Computed values

We ran PET-OMAD-S (machine-learned potential) on the Mo2N (11-20) surface [No. 166] (d_slab = 4.4 Å) and found that its surface energy is 3.1 J/m2.

When the (100) surface of Ga4AlN5 [I-4] (14.1 Å film) is calculated with PET-MAD-S 1.6 (machine-learned potential), the surface energy is 3.7 J/m2.

When In (I4/mmm) is measured, the mean surface energy is 0.674 J/m² (high temperature, near melting point). We ran PBE on the In (110) surface [No. 139] (d_slab = 12.2 Å) and found that its surface energy is 0.3 J/m2.

We ran PBE on the Ta6C5Si (100) surface [No. 12] (d_slab = 9.7 Å) and found that its surface energy is 3.1 J/m2.

We ran PBEsol on the delafossite AgInO2 (11-20) surface (d_slab = 6.6 Å) and found that its surface energy is 0.9 J/m2.

We ran PET-OMat-S (machine-learned potential) on the (11-20) surface of FePtNi [P3m1] (4.0 Å film) and found that its surface energy is 2.1 J/m2.

Experiment gives Co (Fm-3m) a mean surface energy of 2.282 J/m² (high temperature, near melting point). When the Co (001) surface [No. 227] (d_slab = 4.3 Å) is calculated with PBEsol, the surface energy is 2.8 J/m2.

We ran PET-OMAD-S (machine-learned potential) on the Ta2NbC3 (001) surface [No. 71] (d_slab = 19.0 Å) and found that its surface energy is 3.5 J/m2.

We ran PBEsol on the AuGaAl (11-20) surface [No. 166] (d_slab = 4.3 Å) and found that its surface energy is 1.1 J/m2.

When the (010) surface of PtPdGeSi [P21/m] (3.6 Å film) is calculated with PBEsol (remark: doubtful: it includes the strain energy of another functional's geometry), the surface energy is 1.4 J/m2.

When the IrNiGe2 (100) surface [No. 31] (d_slab = 5.4 Å) is calculated with PET-OMat-S (machine-learned potential), the surface energy is 1.5 J/m2.

We ran PBE on the (100) surface of PtNiGe [Pmmn] (5.6 Å film) (remark: doubtful: it includes the strain energy of another functional's geometry) and found that its surface energy is 1.2 J/m2.

When the MgZr (11-20) surface [No. 166] (d_slab = 7.6 Å) is calculated with r2SCAN, the surface energy is 1.4 J/m2.

When the (110) surface of Cr3Si [Fm-3m] (8.0 Å film) is calculated with vdW-DF-cx (remark: doubtful: it includes the strain energy of another functional's geometry), the surface energy is 2.9 J/m2.

We ran rigid-ion Morse (force field) on the Mg5ZnO6 (10-10) surface [No. 157] (d_slab = 14.9 Å) and found that its surface energy is 1.3 J/m2.

We ran PBE on the LaAlGe (110) surface [No. 109] (d_slab = 4.6 Å) and found that its surface energy is 0.9 J/m2.

We ran PET-MAD-S 1.6 (machine-learned potential) on the InZrCN (110) surface [No. 123] (d_slab = 9.3 Å) and found that its surface energy is 0.9 J/m2.

We ran PET-OMAD-S (machine-learned potential) on the (010) surface of Pt2GeSi [P21/m] (7.4 Å film) and found that its surface energy is 1.5 J/m2.

We ran EAM (force field) on the CuFe (11-20) surface [No. 166] (d_slab = 7.4 Å) and found that its surface energy is 1.7 J/m2.

We ran WC on the B1 ZrN (001) surface (d_slab = 11.5 Å) (remark: doubtful: it includes the strain energy of another functional's geometry) and found that its surface energy is 1.6 J/m2.

Measurements on Fe (Im-3m) find a mean surface energy of 1.95 J/m² (in ultra high vacuum or helium). We ran LDA (VWN) on the bcc Fe (111) surface (d_slab = 12.2 Å) (remark: doubtful: it includes the strain energy of another functional's geometry) and found that its surface energy is 3.5 J/m2.

In the lab, TaC (phase not stated) shows a mean surface energy of 1.29 J/m² (1373 K). We ran PET-MAD-S 1.6 (machine-learned potential) on the zincblende TaC (110) surface (d_slab = 15.3 Å) and found that its surface energy is 2.5 J/m2.

We ran PBEsol on the TiS2 (110) surface [No. 122] (d_slab = 7.6 Å) and found that its surface energy is -0.2 J/m2.

We ran optB88-vdW on the CoNi (10-10) surface [No. 166] (d_slab = 4.2 Å) and found that its surface energy is 2.9 J/m2.